When Y2Zn6Ge3 (P-62m, No. 189) is calculated with r2SCAN meta-GGA, the free-carrier plasma frequency is 2.20 eV, the root-mean-square Fermi velocity is 4.64 ×10⁵ m/s, the ρλ is 49.6 ×10⁻¹⁶ Ω m², the min. plasma freq. is 2.01 eV, the ħω_p (max) is 2.54 eV and the ρ_0λ along the best axis is 38.4 ×10⁻¹⁶ Ω m².
When PtAu2Zn7 (P3m1, No. 156) is calculated with r2SCAN meta-GGA, the reflectance at 450 nm is 62 %, the reflectance at 550 nm is 82 %, the reflectance at 633 nm is 87 % and the reflectance at 650 nm is 87 %.